Relaxed structures from a DFT study of Cl on C's site at the Si core of the basal 30° Shockley partial in SiC (P63mc)

They can include metastable forms and reference structures, such as a clean host or a free molecule. Learned potentials proposed many of the starting structures, and made any amorphous part.

The defect in the dipole's cell (C447ClSi448, charge -1), relaxed in r2SCAN:
896
Lattice="19.1785 -20.1684 -0.681 18.2296 20.1684 0.7312 0 0 12.3107" pbc="T T T"
Si 11.867 0.264 0.04
C 19.037 -2.832 0.142
C 24.39 -2.791 0.059
Si 20.802 -2.198 0.104
C 15.389 -0.33 0.075
C 17.275 -17.956 0.203
Si 20.838 -17.334 0.203
C 20.888 -5.352 0.227
Si 19.101 -4.729 0.215
Si 24.483 -4.693 0.234
Si 15.485 -2.219 0.181
C 15.555 -15.432 0.29
C 20.887 -15.446 0.253
Si 19.115 -14.809 0.264
C 19.139 -12.915 0.291
C 24.5 -12.937 0.315
Si 15.586 -12.286 0.323
Si 20.925 -12.291 0.291
C 15.591 -10.403 0.321
C 20.929 -10.401 0.299
Si 17.369 -9.772 0.297
Si 22.714 -9.766 0.323
C 17.358 -7.879 0.275
C 22.696 -7.864 0.311
Si 15.581 -7.261 0.29
Si 20.917 -7.244 0.272
C 15.557 -5.376 0.261
C 26.241 -5.352 0.347
Si 13.779 -4.756 0.303
C 13.736 -2.863 0.268
Si 10.248 -2.319 0.333
C 13.806 -12.9 0.362
C 10.257 -10.388 0.422
C 26.286 -10.422 0.389
Si 12.037 -9.773 0.371
C 12.032 -7.892 0.35
Si 10.253 -7.285 0.412
C 10.248 -5.414 0.417
Si 28.079 -9.797 0.452
C 28.088 -7.921 0.464
Si 26.305 -7.248 0.451
Si 8.479 -4.785 0.494
C 8.486 -2.907 0.535
C 31.706 -5.361 0.634
Si 29.93 -4.715 0.601
Si 8.668 0.247 0.592
C 3.225 -2.846 0.675
C 30.072 -2.799 0.708
Si 5.001 -2.222 0.655
Si 31.849 -2.19 0.74
C 5.076 -0.329 0.753
Si 3.329 0.312 0.785
C 31.917 -0.288 0.867
Si 35.434 0.322 0.855
Si 30.182 0.371 0.917
C 3.427 2.2 0.879
Si 7.051 2.785 0.941
C 8.848 2.11 0.99
C 30.217 2.259 1.033
Si 33.746 2.849 0.971
C 7.09 4.678 0.999
Si 5.303 5.334 0.967
Si 7.112 7.853 1.044
Si 28.486 2.976 1.135
Si 10.697 5.292 1.124
Si 32.02 5.379 1.07
C 10.692 7.201 1.129
C 28.493 4.831 1.158
Si 26.711 5.425 1.227
C 26.709 7.302 1.223
Si 12.472 7.847 1.211
Si 28.488 7.908 1.166
C 12.47 9.74 1.227
Si 24.927 10.401 1.223
C 24.93 12.282 1.22
C 25.002 2.253 1.295
Si 12.522 2.784 1.349
Si 23.224 2.866 1.347
C 12.497 4.679 1.258
C 17.863 4.727 1.349
C 23.182 4.756 1.306
Si 16.074 5.349 1.323
Si 21.403 5.375 1.33
C 16.052 7.244 1.284
C 21.384 7.267 1.303
Si 17.826 7.876 1.303
Si 23.153 7.899 1.276
C 17.82 9.764 1.295
C 23.15 9.779 1.262
Si 14.249 10.385 1.271
Si 19.597 10.4 1.293
C 14.264 12.284 1.297
C 19.609 12.292 1.304
Si 12.474 12.908 1.279
Si 17.832 12.913 1.317
Si 23.161 12.909 1.27
C 23.178 14.792 1.303
Si 21.414 15.431 1.344
Si 25.083 0.344 1.38
C 14.337 2.188 1.413
C 19.701 2.219 1.407
Si 17.913 2.838 1.412
C 17.864 14.803 1.353
Si 16.093 15.434 1.361
C 16.153 17.333 1.427
Si 17.937 17.963 1.435
C 23.348 -0.289 1.48
Si 19.8 0.323 1.507
C 18.014 19.859 1.509
Si 23.529 -2.171 1.605
C 18.052 -0.32 1.555
Si 14.447 0.298 1.589
C 19.934 -17.96 1.73
Si 18.171 -17.328 1.75
C 16.384 -2.846 1.719
C 21.743 -2.815 1.657
Si 18.141 -2.209 1.666
C 12.658 -0.353 1.686
C 18.217 -15.44 1.799
Si 16.449 -14.804 1.828
Si 21.792 -14.819 1.801
C 21.814 -12.925 1.829
Si 18.253 -12.289 1.834
C 18.258 -10.403 1.835
Si 20.039 -9.768 1.833
C 14.692 -7.881 1.839
C 20.026 -7.873 1.815
Si 18.246 -7.253 1.806
C 18.218 -5.365 1.765
C 23.59 -5.321 1.801
Si 16.437 -4.74 1.78
Si 21.789 -4.715 1.753
Si 12.823 -2.235 1.799
C 16.471 -12.912 1.854
Si 12.925 -12.272 1.911
Si 23.602 -12.305 1.852
C 12.927 -10.396 1.902
C 23.6 -10.42 1.868
Si 14.703 -9.771 1.862
Si 25.384 -9.782 1.921
C 25.348 -7.903 1.932
Si 12.913 -7.266 1.876
Si 23.6 -7.238 1.853
C 12.891 -5.38 1.859
Si 11.112 -4.758 1.938
C 11.063 -2.833 1.946
Cl 27.312 -2.679 1.857
Si 9.365 -9.772 1.97
C 9.363 -7.897 1.957
Si 7.59 -7.275 2.019
C 7.599 -5.401 2.043
Si 27.189 -5.415 1.962
Si 28.901 -7.244 2.054
C 29.058 -5.328 2.109
Si 5.841 -4.75 2.107
Si 7.666 -2.26 2.117
Si 32.601 -4.732 2.197
C 5.878 -2.857 2.167
Si 2.355 -2.209 2.227
C 7.827 -0.369 2.195
C 32.687 -2.825 2.29
Si 34.47 -2.202 2.304
Si 29.417 -2.076 2.266
C 2.426 -0.315 2.303
Si 0.674 0.319 2.329
Si 6.027 0.286 2.281
Si 27.653 0.542 2.341
C 34.543 -0.304 2.39
Si 32.789 0.338 2.43
C 6.126 2.171 2.448
Si 4.345 2.818 2.435
C 29.331 -0.254 2.491
C 32.855 2.226 2.511
C 4.394 4.707 2.491
Si 9.78 2.725 2.62
Si 31.104 2.872 2.575
C 9.791 4.639 2.627
C 31.13 4.758 2.616
Si 8.001 5.305 2.563
C 8.008 7.211 2.589
C 27.629 2.363 2.699
Si 29.373 5.424 2.689
C 29.378 7.3 2.697
Si 9.794 7.841 2.66
C 9.792 9.736 2.691
Si 25.855 2.92 2.802
C 25.831 4.794 2.783
Si 13.393 5.327 2.799
Si 24.055 5.4 2.829
C 13.376 7.225 2.765
C 18.72 7.256 2.847
C 24.044 7.285 2.812
Si 15.153 7.864 2.813
Si 20.492 7.886 2.84
Si 25.818 7.908 2.768
C 15.147 9.755 2.814
C 20.487 9.772 2.828
C 25.816 9.781 2.753
Si 11.572 10.389 2.757
Si 16.926 10.393 2.834
Si 22.262 10.404 2.806
C 11.571 12.281 2.793
C 22.271 12.292 2.811
Si 15.159 12.909 2.846
Si 20.499 12.915 2.843
C 11.606 2.132 2.892
C 22.353 2.234 2.903
Si 15.235 2.824 2.94
Si 20.572 2.85 2.931
C 15.189 4.712 2.863
C 20.525 4.739 2.88
Si 18.742 5.362 2.881
C 16.94 12.289 2.852
C 15.198 14.804 2.888
C 20.523 14.801 2.878
Si 18.756 15.434 2.902
C 26.054 -0.236 2.98
Si 22.443 0.337 3.005
C 17.032 2.207 2.96
C 18.806 17.329 2.964
C 15.396 -0.335 3.117
C 20.695 -0.308 3.06
Si 17.141 0.311 3.068
C 19.045 -2.832 3.214
C 24.456 -2.779 3.225
Si 15.482 -2.223 3.243
Si 20.814 -2.198 3.173
C 17.276 -17.955 3.283
Si 20.839 -17.334 3.28
C 20.888 -15.446 3.332
Si 19.116 -14.809 3.342
C 17.357 -7.881 3.35
C 15.557 -5.377 3.333
C 20.891 -5.352 3.299
Si 19.102 -4.73 3.289
C 13.735 -2.868 3.322
Si 11.788 0.254 3.288
C 15.556 -15.431 3.369
C 13.807 -12.9 3.44
C 19.14 -12.915 3.369
C 24.499 -12.933 3.393
Si 15.586 -12.286 3.4
Si 20.926 -12.291 3.368
C 15.591 -10.403 3.395
C 20.93 -10.402 3.376
Si 12.037 -9.772 3.447
Si 17.369 -9.772 3.373
Si 22.716 -9.767 3.397
C 12.032 -7.892 3.427
C 22.7 -7.864 3.388
Si 15.581 -7.262 3.367
Si 20.919 -7.245 3.351
Si 26.323 -7.226 3.429
Si 13.779 -4.758 3.375
Si 24.487 -4.697 3.356
C 10.257 -10.386 3.5
C 26.289 -10.42 3.472
Si 28.078 -9.788 3.549
Si 10.253 -7.286 3.48
C 10.247 -5.416 3.487
C 26.241 -5.302 3.543
Si 26.148 -2.033 3.506
C 28.091 -7.906 3.612
Si 8.477 -4.791 3.583
C 8.473 -2.918 3.645
Si 10.226 -2.317 3.593
C 31.698 -5.357 3.716
Si 29.922 -4.718 3.67
C 3.227 -2.845 3.747
Si 5.003 -2.222 3.724
C 30.013 -2.804 3.811
Si 31.825 -2.183 3.85
C 5.086 -0.328 3.796
Si 3.333 0.311 3.842
Si 8.593 0.261 3.841
Si 35.436 0.323 3.939
C 31.89 -0.285 3.968
C 3.43 2.199 3.955
Si 7.037 2.801 4.026
Si 5.3 5.339 4.046
Si 30.139 0.381 4.051
C 8.812 2.135 4.086
C 30.216 2.258 4.123
Si 33.747 2.85 4.054
C 7.082 4.689 4.079
Si 32.022 5.379 4.15
Si 7.112 7.855 4.124
C 10.216 -0.509 4.155
Si 28.477 2.935 4.225
C 28.488 4.81 4.237
Si 10.699 5.293 4.199
C 10.692 7.201 4.207
Si 28.488 7.911 4.244
C 12.502 4.684 4.329
Si 26.714 5.424 4.304
C 26.711 7.302 4.299
Si 12.472 7.849 4.29
C 12.468 9.745 4.307
C 23.15 9.78 4.338
Si 14.248 10.387 4.348
Si 24.927 10.403 4.299
C 24.931 12.284 4.297
Si 12.47 12.91 4.339
Si 23.161 12.91 4.345
C 24.992 2.282 4.367
Si 12.535 2.794 4.421
Si 23.213 2.876 4.421
C 17.86 4.726 4.427
C 23.179 4.762 4.383
Si 16.072 5.348 4.401
Si 21.4 5.378 4.406
C 16.051 7.244 4.363
C 21.383 7.269 4.38
Si 17.826 7.876 4.38
Si 23.153 7.901 4.353
C 17.82 9.765 4.373
Si 19.597 10.4 4.37
C 14.261 12.286 4.375
C 19.609 12.292 4.382
Si 17.832 12.913 4.396
C 17.864 14.803 4.434
C 23.178 14.792 4.376
Si 16.094 15.434 4.442
Si 21.415 15.431 4.419
Si 25.092 0.403 4.48
C 14.354 2.19 4.485
C 19.694 2.219 4.483
Si 17.908 2.837 4.489
C 16.156 17.332 4.515
Si 17.939 17.963 4.518
C 18.028 -0.319 4.63
C 23.35 -0.279 4.55
Si 14.531 0.297 4.65
Si 19.783 0.322 4.581
C 18.015 19.859 4.591
C 21.718 -2.82 4.735
Si 18.127 -2.21 4.735
Si 23.481 -2.169 4.728
C 12.843 -0.368 4.742
C 19.938 -17.961 4.808
Si 18.173 -17.328 4.829
C 18.213 -5.366 4.838
Si 21.777 -4.724 4.833
C 16.369 -2.843 4.791
C 18.218 -15.439 4.877
Si 16.449 -14.803 4.907
Si 21.791 -14.812 4.879
C 16.47 -12.911 4.932
C 21.816 -12.917 4.907
Si 18.253 -12.289 4.912
Si 23.608 -12.296 4.929
C 18.257 -10.403 4.913
C 23.609 -10.404 4.945
Si 14.707 -9.776 4.939
Si 20.038 -9.769 4.91
C 14.703 -7.894 4.916
C 20.023 -7.874 4.89
Si 18.243 -7.254 4.882
Si 23.609 -7.238 4.927
C 12.924 -5.419 4.936
C 23.569 -5.337 4.882
Si 16.43 -4.738 4.856
Si 12.868 -2.262 4.872
Si 12.925 -12.271 4.988
C 12.928 -10.394 4.98
Si 9.366 -9.768 5.048
Si 25.396 -9.757 4.999
C 9.366 -7.889 5.036
C 25.393 -7.861 5.003
Si 12.929 -7.286 4.954
Si 11.152 -4.838 5.012
Si 27.178 -4.663 5.025
C 11.164 -3.01 5.015
C 27.206 -2.713 4.969
Si 7.589 -7.277 5.098
Si 28.967 -7.238 5.136
C 7.592 -5.405 5.124
C 28.977 -5.314 5.166
Si 5.831 -4.756 5.186
C 5.846 -2.871 5.247
Si 7.603 -2.252 5.199
Si 32.594 -4.733 5.277
Si 2.364 -2.209 5.305
Si 29.04 -2.127 5.303
C 7.615 -0.36 5.296
C 32.665 -2.831 5.371
Si 34.457 -2.202 5.384
C 2.445 -0.314 5.38
Si 0.684 0.318 5.408
Si 5.931 0.302 5.372
C 34.541 -0.305 5.467
C 29.177 -0.244 5.54
Si 32.788 0.336 5.508
C 6.102 2.185 5.529
Si 4.335 2.831 5.516
C 32.854 2.225 5.591
C 4.388 4.716 5.57
Si 8.002 5.307 5.64
Si 9.799 2.738 5.687
Si 31.102 2.872 5.657
C 9.797 4.647 5.705
C 31.129 4.758 5.695
C 8.009 7.213 5.669
Si 9.796 7.839 5.741
C 27.586 2.387 5.769
Si 29.373 5.426 5.759
C 13.375 7.225 5.844
C 29.378 7.302 5.771
Si 25.818 7.911 5.844
C 9.793 9.733 5.776
C 25.817 9.784 5.83
Si 11.569 10.388 5.836
C 10.243 -0.518 5.896
Si 25.831 2.954 5.876
C 15.187 4.711 5.943
C 25.822 4.817 5.859
Si 13.391 5.324 5.88
Si 24.047 5.412 5.907
C 18.72 7.257 5.924
C 24.041 7.293 5.889
Si 15.152 7.865 5.891
Si 20.491 7.889 5.918
C 15.146 9.757 5.892
C 20.487 9.773 5.906
Si 16.926 10.393 5.911
Si 22.263 10.405 5.884
C 11.577 12.297 5.873
C 16.938 12.29 5.93
C 22.272 12.293 5.888
Si 15.156 12.912 5.923
Si 20.5 12.915 5.92
C 25.935 -0.263 6.018
C 11.637 2.151 5.952
C 17.029 2.207 6.042
C 22.343 2.242 5.976
Si 15.231 2.822 6.021
Si 20.565 2.853 6.006
C 20.522 4.742 5.956
Si 18.74 5.364 5.957
C 15.192 14.805 5.966
C 20.526 14.802 5.956
Si 18.759 15.435 5.98
C 18.813 17.33 6.043
C 20.679 -0.307 6.127
Si 22.424 0.346 6.072
Si 27.588 0.569 6.134
Si 20.774 -2.2 6.242
C 15.387 -0.331 6.228
Si 11.867 0.263 6.195
Si 17.136 0.312 6.165
C 19.018 -2.835 6.28
C 24.406 -2.795 6.297
Si 15.482 -2.22 6.332
C 17.275 -17.955 6.36
Si 20.839 -17.332 6.359
C 15.555 -15.431 6.447
C 20.889 -15.443 6.409
Si 19.116 -14.808 6.42
C 19.141 -12.914 6.446
Si 20.927 -12.29 6.446
C 17.357 -7.88 6.429
Si 15.581 -7.261 6.445
Si 20.917 -7.249 6.425
C 15.556 -5.376 6.414
C 20.879 -5.358 6.374
Si 19.093 -4.732 6.364
Si 24.465 -4.702 6.421
C 13.734 -2.863 6.421
Si 26.182 -2.12 6.417
C 13.806 -12.9 6.518
C 24.502 -12.931 6.471
Si 15.586 -12.286 6.479
C 15.591 -10.403 6.476
C 20.93 -10.401 6.454
C 26.29 -10.41 6.548
Si 12.037 -9.772 6.526
Si 17.369 -9.772 6.452
Si 22.715 -9.766 6.474
C 12.032 -7.891 6.505
C 22.7 -7.87 6.461
Si 13.778 -4.756 6.457
Si 10.248 -2.319 6.488
C 10.258 -10.387 6.577
Si 28.072 -9.769 6.618
Si 10.253 -7.284 6.568
Si 26.28 -7.21 6.556
C 10.249 -5.413 6.572
C 26.278 -5.285 6.558
Si 8.48 -4.785 6.649
C 28.067 -7.854 6.657
Si 29.886 -4.694 6.748
C 8.486 -2.907 6.69
Si 8.668 0.247 6.747
C 31.673 -5.346 6.789
C 3.228 -2.846 6.831
C 29.918 -2.79 6.842
Si 5.003 -2.222 6.811
Si 31.75 -2.191 6.903
C 5.077 -0.329 6.909
Si 3.33 0.312 6.941
C 31.879 -0.292 7.025
Si 35.432 0.323 7.015
C 3.428 2.201 7.035
Si 30.135 0.347 7.105
C 8.848 2.11 7.145
Si 7.051 2.785 7.097
Si 33.745 2.849 7.131
Si 5.304 5.337 7.123
C 30.2 2.248 7.193
C 7.09 4.68 7.155
Si 32.02 5.379 7.228
Si 7.114 7.86 7.201
Si 28.475 2.979 7.294
C 28.49 4.836 7.311
Si 10.698 5.292 7.281
C 10.693 7.201 7.288
Si 28.489 7.91 7.321
C 24.971 2.3 7.427
C 12.497 4.678 7.413
Si 26.71 5.434 7.382
C 16.052 7.245 7.439
C 26.709 7.308 7.377
Si 12.472 7.851 7.368
Si 23.151 7.903 7.431
C 12.467 9.75 7.383
C 23.15 9.781 7.417
Si 14.248 10.389 7.426
Si 19.597 10.401 7.448
Si 24.927 10.402 7.378
C 24.931 12.282 7.376
Si 12.472 12.923 7.426
Si 23.161 12.909 7.425
Si 25.017 0.411 7.524
Si 12.522 2.783 7.505
Si 23.202 2.889 7.495
C 17.861 4.728 7.504
C 23.171 4.773 7.46
Si 16.074 5.35 7.478
Si 21.395 5.383 7.484
C 21.38 7.273 7.458
Si 17.826 7.878 7.458
C 17.82 9.766 7.45
C 14.258 12.291 7.454
C 19.609 12.293 7.459
Si 17.832 12.914 7.472
C 17.863 14.804 7.51
C 23.178 14.791 7.459
Si 16.092 15.436 7.518
Si 21.416 15.431 7.5
C 23.299 -0.285 7.623
C 14.338 2.188 7.569
C 19.696 2.221 7.561
Si 17.91 2.839 7.567
C 16.153 17.332 7.587
Si 17.937 17.963 7.593
C 18.044 -0.321 7.707
Si 14.448 0.297 7.744
Si 19.789 0.324 7.66
C 18.013 19.859 7.666
C 21.652 -2.824 7.789
Si 18.129 -2.211 7.815
Si 23.405 -2.189 7.756
C 12.659 -0.353 7.842
C 19.935 -17.959 7.885
Si 18.172 -17.327 7.905
C 18.214 -5.366 7.918
C 23.56 -5.354 7.948
Si 16.434 -4.74 7.934
Si 21.764 -4.723 7.903
C 16.376 -2.847 7.87
C 18.217 -15.439 7.954
Si 16.449 -14.803 7.983
Si 21.794 -14.815 7.956
C 16.471 -12.911 8.009
C 21.819 -12.918 7.984
Si 18.253 -12.289 7.989
Si 23.609 -12.293 8.007
C 18.258 -10.402 7.99
C 23.61 -10.4 8.023
Si 14.703 -9.77 8.017
Si 20.039 -9.769 7.988
C 14.692 -7.88 7.994
C 20.024 -7.874 7.968
Si 12.913 -7.265 8.032
Si 18.245 -7.254 7.96
Si 23.592 -7.242 8.005
C 12.891 -5.379 8.014
Si 12.824 -2.235 7.954
Si 12.924 -12.272 8.066
C 12.927 -10.395 8.057
Si 9.365 -9.772 8.125
Si 25.397 -9.756 8.076
C 9.363 -7.897 8.113
C 25.386 -7.846 8.089
Si 11.113 -4.758 8.094
Si 27.164 -4.636 8.133
C 11.064 -2.833 8.101
C 27.141 -2.684 8.085
Si 7.591 -7.275 8.175
Si 28.955 -7.217 8.217
C 7.6 -5.401 8.199
C 28.966 -5.304 8.253
Si 5.841 -4.75 8.263
Si 32.587 -4.725 8.349
C 5.879 -2.857 8.323
Si 7.666 -2.26 8.273
C 32.65 -2.825 8.422
Si 2.357 -2.209 8.382
Si 29.012 -2.156 8.411
Si 34.445 -2.202 8.448
C 7.827 -0.369 8.351
Si 6.028 0.286 8.436
C 2.426 -0.315 8.458
C 34.53 -0.304 8.541
Si 0.675 0.319 8.484
Si 27.604 0.563 8.483
Si 32.769 0.331 8.583
C 6.126 2.171 8.604
Si 4.346 2.819 8.591
C 4.395 4.71 8.646
C 29.246 -0.281 8.651
C 32.848 2.223 8.664
Si 31.093 2.864 8.731
Si 8.001 5.307 8.718
C 8.01 7.215 8.744
C 27.605 2.383 8.85
Si 9.78 2.724 8.775
C 9.791 4.638 8.783
C 31.126 4.754 8.772
Si 29.37 5.423 8.844
Si 9.794 7.847 8.814
C 9.789 9.75 8.846
Si 25.835 2.941 8.949
C 25.824 4.812 8.933
C 13.378 7.226 8.919
C 29.377 7.3 8.853
Si 25.817 7.909 8.924
C 25.816 9.782 8.909
Si 11.568 10.393 8.914
C 11.569 12.303 8.95
C 25.958 -0.135 9.034
C 11.606 2.132 9.048
C 15.19 4.712 9.018
C 20.52 4.743 9.035
Si 13.394 5.327 8.954
Si 18.74 5.364 9.036
Si 24.048 5.41 8.984
C 18.719 7.258 9.002
C 24.041 7.293 8.967
Si 15.154 7.865 8.968
Si 20.49 7.89 8.996
C 15.148 9.757 8.968
C 20.487 9.774 8.984
Si 16.927 10.394 8.988
Si 22.262 10.405 8.962
C 16.939 12.291 9.006
C 22.271 12.292 8.966
Si 15.157 12.914 9.001
Si 20.499 12.915 8.998
C 15.188 14.807 9.039
C 20.524 14.801 9.033
C 17.033 2.206 9.117
C 22.344 2.245 9.056
Si 15.236 2.823 9.097
Si 20.566 2.854 9.086
Si 18.757 15.434 9.057
C 18.808 17.329 9.118
C 20.675 -0.307 9.214
Si 17.142 0.31 9.226
Si 22.419 0.346 9.156
C 24.25 -2.823 9.272
Si 20.772 -2.2 9.325
C 15.397 -0.335 9.274
C 17.275 -17.955 9.435
Si 20.84 -17.333 9.434
Si 19.093 -4.73 9.444
C 19.016 -2.834 9.367
Si 15.484 -2.223 9.4
Si 25.933 -1.985 9.373
Si 11.789 0.253 9.444
C 15.555 -15.431 9.522
C 20.889 -15.444 9.486
Si 19.116 -14.808 9.497
C 19.14 -12.914 9.524
C 24.499 -12.929 9.549
Si 20.926 -12.29 9.524
C 20.929 -10.401 9.531
Si 17.369 -9.771 9.529
C 17.358 -7.879 9.506
C 22.696 -7.869 9.542
Si 15.582 -7.261 9.523
Si 20.915 -7.247 9.505
C 15.558 -5.376 9.49
C 20.879 -5.356 9.454
Si 13.78 -4.758 9.531
Si 24.446 -4.7 9.485
C 13.736 -2.868 9.479
C 13.807 -12.9 9.594
Si 15.586 -12.286 9.555
C 15.591 -10.402 9.551
C 26.289 -10.413 9.622
Si 12.037 -9.773 9.602
Si 22.714 -9.766 9.555
C 12.033 -7.891 9.583
Si 10.253 -7.286 9.636
C 10.247 -5.416 9.643
C 26.268 -5.278 9.647
C 10.257 -10.387 9.656
Si 28.07 -9.771 9.696
C 28.065 -7.858 9.73
Si 26.275 -7.201 9.657
Si 8.477 -4.791 9.738
Si 10.227 -2.317 9.749
Si 29.899 -4.706 9.836
C 8.474 -2.918 9.801
C 31.687 -5.355 9.863
C 3.227 -2.845 9.902
C 29.976 -2.805 9.923
Si 5.004 -2.222 9.88
Si 31.77 -2.191 9.97
C 5.086 -0.328 9.952
Si 3.334 0.311 9.997
Si 8.593 0.261 9.996
C 31.869 -0.29 10.114
Si 35.433 0.322 10.087
C 3.43 2.2 10.109
Si 30.103 0.349 10.189
C 8.812 2.135 10.241
Si 7.037 2.801 10.181
Si 33.745 2.85 10.203
C 7.082 4.69 10.233
Si 5.3 5.342 10.201
C 10.216 -0.509 10.311
C 30.204 2.243 10.272
Si 32.021 5.379 10.302
Si 7.113 7.858 10.277
Si 28.471 2.93 10.376
C 28.485 4.807 10.392
Si 10.7 5.291 10.352
C 10.694 7.2 10.357
Si 12.474 7.848 10.442
Si 28.487 7.91 10.399
C 24.977 2.318 10.51
C 12.503 4.683 10.484
C 23.172 4.773 10.537
Si 26.71 5.421 10.46
C 16.052 7.244 10.518
C 21.38 7.273 10.535
C 26.709 7.301 10.456
Si 17.826 7.877 10.536
Si 23.152 7.902 10.51
C 12.47 9.746 10.456
C 17.82 9.765 10.528
C 23.15 9.78 10.495
Si 14.251 10.387 10.503
Si 19.597 10.4 10.526
Si 24.927 10.403 10.456
C 14.263 12.287 10.528
C 19.609 12.293 10.537
C 24.931 12.283 10.452
Si 12.478 12.918 10.505
Si 23.161 12.91 10.501
C 23.178 14.792 10.531
Si 25.074 0.441 10.578
C 14.355 2.189 10.641
C 19.698 2.219 10.642
Si 12.536 2.794 10.576
Si 17.91 2.836 10.647
Si 23.208 2.89 10.574
C 17.861 4.726 10.583
Si 16.073 5.348 10.557
Si 21.397 5.383 10.562
Si 17.832 12.914 10.55
C 17.863 14.803 10.586
Si 16.091 15.435 10.592
Si 21.415 15.431 10.575
C 23.337 -0.276 10.687
Si 19.787 0.322 10.744
C 16.151 17.332 10.655
Si 17.935 17.963 10.666
C 18.013 19.859 10.742
Si 23.421 -2.181 10.818
C 18.031 -0.319 10.792
Si 14.533 0.296 10.807
C 21.666 -2.82 10.88
Si 18.13 -2.209 10.901
C 12.844 -0.368 10.898
C 19.937 -17.961 10.961
Si 18.172 -17.329 10.981
C 18.217 -15.44 11.031
Si 21.79 -14.813 11.035
C 20.023 -7.872 11.047
Si 18.244 -7.252 11.039
C 18.214 -5.363 11
C 23.558 -5.343 11.028
Si 16.432 -4.738 11.015
Si 21.768 -4.72 10.984
C 16.371 -2.843 10.954
Si 12.87 -2.262 11.029
Si 16.449 -14.803 11.06
C 16.47 -12.911 11.087
C 21.815 -12.918 11.062
Si 12.925 -12.272 11.143
Si 18.253 -12.289 11.067
Si 23.606 -12.297 11.086
C 12.928 -10.395 11.135
C 18.257 -10.402 11.068
C 23.605 -10.406 11.102
Si 14.707 -9.776 11.095
Si 20.038 -9.768 11.067
C 14.703 -7.893 11.072
Si 12.93 -7.286 11.11
Si 23.6 -7.239 11.086
C 12.925 -5.419 11.092
Si 9.366 -9.769 11.203
Si 25.391 -9.763 11.15
C 9.365 -7.889 11.191
C 25.379 -7.871 11.165
Si 11.153 -4.838 11.168
Si 27.247 -4.675 11.238
C 11.165 -3.01 11.171
Si 7.589 -7.277 11.254
Si 28.984 -7.258 11.292
C 7.591 -5.405 11.279
C 29.02 -5.369 11.34
Si 5.831 -4.756 11.341
Si 32.599 -4.734 11.424
C 5.846 -2.871 11.402
C 27.478 -2.896 11.431
Si 7.603 -2.252 11.355
C 32.676 -2.831 11.493
Si 2.362 -2.209 11.459
Si 29.107 -2.18 11.501
Si 34.461 -2.203 11.522
C 7.615 -0.36 11.452
C 2.444 -0.314 11.533
Si 5.931 0.302 11.528
C 34.543 -0.305 11.614
Si 0.682 0.317 11.56
Si 32.792 0.336 11.643
Si 25.965 -1.982 11.679
C 29.2 -0.267 11.717
C 6.102 2.185 11.684
C 32.855 2.226 11.738
Si 4.335 2.83 11.67
C 4.388 4.716 11.724
Si 9.799 2.738 11.842
Si 31.102 2.872 11.797
C 31.129 4.758 11.846
Si 8.002 5.306 11.794
C 8.009 7.211 11.821
C 27.6 2.374 11.929
C 9.797 4.646 11.859
Si 29.372 5.424 11.912
C 29.377 7.3 11.927
Si 9.796 7.836 11.887
C 9.796 9.728 11.913
Si 25.838 2.932 12.032
C 25.823 4.804 12.019
Si 13.391 5.323 12.035
C 13.375 7.223 11.997
C 24.042 7.289 12.045
Si 15.152 7.863 12.046
Si 25.818 7.908 12.001
C 15.147 9.755 12.046
C 25.817 9.782 11.986
Si 11.575 10.378 11.99
Si 22.263 10.405 12.04
C 11.59 12.278 12.025
C 22.272 12.293 12.044
C 10.243 -0.518 12.051
C 25.938 -0.179 12.108
C 11.637 2.151 12.107
C 22.356 2.239 12.136
C 15.188 4.711 12.099
C 20.525 4.74 12.113
Si 18.743 5.362 12.114
Si 24.05 5.405 12.063
C 18.72 7.256 12.08
Si 20.492 7.888 12.074
C 20.487 9.773 12.062
Si 16.926 10.393 12.066
C 16.94 12.288 12.084
Si 15.158 12.91 12.08
Si 20.499 12.915 12.076
C 15.196 14.803 12.117
C 20.525 14.802 12.11
Si 18.757 15.435 12.134
Si 22.45 0.341 12.226
C 17.031 2.207 12.199
Si 15.232 2.822 12.177
Si 20.574 2.851 12.165
C 18.809 17.33 12.194
C 20.699 -0.306 12.293
Si 17.139 0.312 12.325
Si 27.607 0.548 12.286
